Q: What does DFT (PBEsol) give for Au1 Mn3 N1 [P-4m2] (-1.5% (110) biaxial strain)?
A: The net spin moment is 0.00 μB/atom.

Q: What does DFT (PBEsol) give for Pd3Pt2Ni3 [R3m] (spins ferromagnetic)?
A: The net spin moment is 0.45 μB/atom.

Q: What does r2SCAN+rVV10 give for Re2 S4 Se2 W1 [P-6m2] (remark: doubtful)?
A: The net spin moment is 0.13 μB/atom.

Task: estimate the r2SCAN0 result for α-oxygen [C2/m] (-4.5% (100) biaxial strain).
Answer: net spin moment 1.00 μB/atom

Q: What does DFT-LDA give for Au3 Gd1 Li2 [P4/mmm]?
A: The net spin moment is 1.18 μB/atom.

Task: estimate the v2-sregTM result for Au1 Co1 Ti2 [P4/mmm].
Answer: net spin moment 0.33 μB/atom

Q: What does DFT (PBEsol) give for Cu9 Fe1 Ti2 [P4/mmm] (remark: doubtful)?
A: The net spin moment is 0.30 μB/atom.

Q: What does r2SCAN meta-GGA give for Al5 Mo1 Rh4 [P4/mmm]?
A: The net spin moment is 0.08 μB/atom.